Mn3Fe2Pd2Ni3 (space group #99) / AM05 / DOS near EF (about ±0.4 eV) 0.889 states/eV per atom / spin polarisation of the electronic states near the Fermi level -33.25 % / largest single-site spin moment (m_max) 3.481 μB
CaAl2O4 (space group P21/m), Mn substituting for Ca, 1 in 4 / r²SCAN+rVV10 / calculated largest energy gap near the Fermi level 4.067 eV / calculated highest occupied to lowest unoccupied eigenvalue gap 4.067 eV
UMn4P2 (space group #136), (001)-oriented surface, 3.6 Å thick / PBEsol+SOC (remark: doubtful) / DOS near EF (about ±0.2 eV) 1.388 states/eV per atom / largest single-site spin moment (m_max) 0.951 μB / maximum absolute site-resolved orbital moment m_orb 0.390 μB
La3LuO6 (space group #148) / HSE06 / calculated largest energy gap near the Fermi level 5.332 eV / calculated highest occupied to lowest unoccupied eigenvalue gap 5.332 eV
Mg3RhCu2, slab cut parallel to the (110) plane, thickness ≈ 9 Å, Zn substituted for the outermost Mg / PBEsol / calculated band gap 0.00 eV
Pb6STe5 (space group #164) / PET-OMat-S (machine-learned potential) / atomic volume 33.9 Å³ per atom
Sr4Zn3Si (space group #25), neutral V(Zn) (site 3 of 3), 32 atoms per supercell / PBEsol / DOS near EF (about ±0.4 eV) 0.779 states/eV per atom
Ca2ZnO3 (space group #71), (100)-oriented surface, 9.7 Å thick / PBEsol / ionization energy 3.92 eV
TiIrGe (space group #62), neutral C(i), supercell size: 24 atoms, reference: pure elements / PET-OMAD-S (machine-learned potential) / formation energy 1.54 eV
HgP2 (space group P43212) / PBEsol / lowest Γ-point phonon frequency excluding acoustic modes (imaginary reported as negative) 31.35 cm^-1
LaZrNi4Ga2 (space group #187), Fe(Ni) (10-fold site), x_Fe = 25% / r2SCAN / unit-cell parameter a 4.153 Å / unit cell dimension c 8.952 Å / ⟨dNN⟩ (dopant site, 10-fold coordination) 2.750 Å / ΔV_atom/V_atom 3.469 %
ScZrTiAl (space group #129), (100)-oriented surface, 10.4 Å thick / r2SCAN / vacuum work function 3.57 eV
CdHg4STe4 (space group #44) / r2SCAN / atomic volume 33.3 Å³ per atom
Bi (space group P63/mmc) / HSE06 / calculated highest occupied to lowest unoccupied eigenvalue gap 0.000 eV
Ti6RuCu5 (space group #8), neutral V(Ti) (site 3 of 4), supercell size: 36 atoms, reference: pure elements / HSE06 (remark: doubtful: it includes the strain energy of another functional's geometry) / formation energy 3.18 eV
TaNi4P2 (space group #136), (001)-oriented surface, 7.0 Å thick / r2SCAN / E_surf 2.15 J/m²
Ni3Co (space group P63/mmc) / r2SCAN / elastic modulus C13 133.2 GPa / elastic modulus C33 379.8 GPa / elastic modulus C44 67.00 GPa / largest single-site spin moment (m_max) 2.075 μB / Poisson's ratio (Voigt–Reuss–Hill average) 0.329 / longitudinal wave speed cL in a polycrystal 6.032 km/s; vs experimental value: Ni3Co (Fm-3m): ordered moment 1.9 μB (for Co, neutron diffraction)
BaAuAl2Ge (space group #107) / optB88-vdW / DOS near EF (about ±0.4 eV) 0.321 states/eV per atom
Sr2Mg2Zn3AuGa4 (space group #8) / PBEsol / DOS near EF (about ±0.4 eV) 0.392 states/eV per atom / ΔH_mix relative to SrMgZn2Ga2 (P-3m1) and SrMgAu2Ga2 (P-3m1) 0.793 meV per atom
ZrPtPd2 (space group #123), neutral V(Pt), supercell size: 32 atoms, reference: pure elements / HSE06 (remark: doubtful: it includes the strain energy of another functional's geometry) / formation energy 2.99 eV
BaCaCdAsBi (space group #36), (100)-oriented surface, 9.1 Å thick / SG4 / electron affinity (EA) 2.96 eV
Ti2InN MAX phase, Pt(Ti), 1 of 16 replaced / BEEF-vdW / DOS near EF (about ±0.4 eV) 0.504 states/eV per atom
Co2AuSn4 (space group #166), (10-11)-oriented surface, 10.7 Å thick / PBEsol / E_surf 1.06 J/m²
W3Mo2GeSi9 (space group #42) / PBEsol / DOS near EF (about ±0.4 eV) 0.137 states/eV per atom
MgZn6Se7 (space group #160), neutral H(i), 42 atoms per supercell / vdW-DF2 (remark: doubtful: the moment doesn't fit the electron count, so bands are partly filled on this k-mesh) / calculated largest energy gap near the Fermi level 1.196 eV / calculated highest occupied to lowest unoccupied eigenvalue gap 0.000 eV
TlBr2I (space group #12), Se(Br), 1 of 16 replaced / HSE06 / calculated largest energy gap near the Fermi level 0.946 eV / total spin moment ms of the cell 1 μB / largest single-site spin moment (m_max) 0.450 μB
La2AuCu (space group #31) / TM / DOS near EF (about ±0.2 eV) 0.723 states/eV per atom
In2Ga6Se7S (space group #156), neutral V(Se) (site 3 of 7), 48 atoms per supercell / r²SCAN+D3(BJ) / calculated largest energy gap near the Fermi level 0.671 eV / calculated highest occupied to lowest unoccupied eigenvalue gap 0.671 eV
CaTiGeO5 (space group C2/c), V substituting for Ti, 1 in 4 / PBEsol / total spin moment ms of the cell 1 μB / largest single-site spin moment (m_max) 0.782 μB
Co2GaGe2 (space group #164), (0001)-oriented surface, 14.1 Å thick / r²SCAN+rVV10 (remark: doubtful: it includes the strain energy of another functional's geometry) / E_surf 1.42 J/m²
Sc2MnGe2 (space group P4/mbm), (100) surface, 13.0 Å film / PET-OMat-S (machine-learned potential) (remark: not the ground state) / E_surf 1.60 J/m²
α-Ti (space group P63/mmc), Sr substituting for Ti, 5.56% Sr / r2SCAN / DOS near EF (about ±0.4 eV) 1.192 states/eV per atom